Within DFT (r2SCAN), orthorhombic Hg3BeTe2S2 (space group Cmm2, no. 35) (remark: doubtful: the cell and its end members may not have kept one structure) is found to have a ΔE_mix vs. P-43m BeHg3Te4 and P-43m BeHg3S4 of 29.81 meV atom⁻¹.